First-principles data

Formula	System	Functional	Remark	Log10 of the reaction probability per collision from the gas (300 °C, if the layer doesn't block it)
elementary step H2O* → OH* + H* on I-covered Mo(110) with 6.2 preadsorbed I atoms per nm²	1.12 nm² cell	harmonic transition-state theory on r²SCAN+rVV10//rev-vdW-DF2	the same calculation in rev-vdW-DF2 missed its lab check on clean surfaces' barriers; any barrier to entering the layer is left out	-2.5
reaction AlH3(N(CH3)3)* → AlH2(N(CH3)3)* + H* on Al/Ni-terminated NiAl(110) precovered with 2.4 dmap per nm²	1.64 nm² cell, dmap: 1-dimethylamino-2-propoxide	harmonic transition-state theory on r²SCAN+rVV10//rev-vdW-DF2	the same calculation in rev-vdW-DF2 missed its lab check on clean surfaces' barriers; the layer has a lower arrangement that the search missed; any barrier to entering the layer is left out; may be too fast, as any rise to the separated fragments isn't counted	0.0